Computed values

Crystal; Symmetry; Case; Functional; Remark; Result
Al9MoTiW; Fmm2, orthorhombic; -; HSE06; -; DOS within ~0.4 eV of EF 0.252 states/eV per atom
LaMg2Pt2; I4/mmm, tetragonal; -; HISS; -; DOS within ~0.4 eV of EF 0.370 states/eV per atom
Al4Ti3C6; R-3m; O substituting for C (next to 3 Al and 3 Ti), 16.7% O; HSE06; doubtful: the average over energy may be far from the value at the Fermi level itself, and can even change the other way; DOS within ~0.4 eV of EF 0.163 states/eV per atom
Cu4Ir3Pt; C2/m, monoclinic; -; SCAN+rVV10; -; DOS within ~0.4 eV of EF 1.069 states/eV per atom
Ba2GaMg4Sn3; P-4m2, tetragonal; neutral magnesium-site vacancy (site 2 of 3), 30 atoms/cell; r²SCAN+SOC; -; DOS within ~0.4 eV of EF 0.431 states/eV per atom
Ge5Si7Sn4; Cm, monoclinic; -; r²SCAN+rVV10; -; DOS within ~0.4 eV of EF 0.053 states/eV per atom
CaCoGa4; P2_1/m, monoclinic; -; PBEsol; -; DOS within ~0.4 eV of EF 0.518 states/eV per atom
Si6TiV2; C222, orthorhombic; neutral vanadium-site vacancy, 36 atoms/cell; WC; -; DOS within ~0.4 eV of EF 0.394 states/eV per atom
CuGa2Sc2; P4/mbm, tetragonal; neutral gallium antisite on the copper site, 30 atoms/cell; r2SCAN; -; DOS within ~0.4 eV of EF 0.528 states/eV per atom
P2Pd7Sn; Fmmm, orthorhombic; -; r2SCAN; -; DOS within ~0.4 eV of EF 0.418 states/eV per atom
Ca2Nb3O8; C2/m, monoclinic; substitutional bismuth impurity at the niobium site (site 2 of 2), 1 out of 6; r²SCAN+SOC; doubtful: the average over energy may be far from the value at the Fermi level itself, and can even change the other way; DOS within ~0.4 eV of EF 0.232 states/eV per atom
LaNiAuSn2; Cmme; -; HSE12; -; DOS within ~0.4 eV of EF 0.286 states/eV per atom
NO2Ti6; P-31m, trigonal; -; BLYP; -; DOS within ~0.4 eV of EF 0.717 states/eV per atom
CuRh2Zr; P4/mmm, tetragonal; substitutional platinum impurity at the copper site, 1 out of 8; r2SCAN; doubtful; DOS within ~0.4 eV of EF 0.783 states/eV per atom
CoSiTi; P-62m, hexagonal; substitutional magnesium impurity at the cobalt site, 1 out of 9; PBEsol; -; DOS within ~0.4 eV of EF 0.718 states/eV per atom
Ag2GePdSi2Y3; Amm2, orthorhombic; -; PBEsol; -; "DOS within ~0.4 eV of EF 0.411 states/eV per atom; ΔH_mix relative to Y3Ag3Si2Ge (P-62m) and Y3Pd3Si2Ge (P-62m) 3.374 meV atom⁻¹"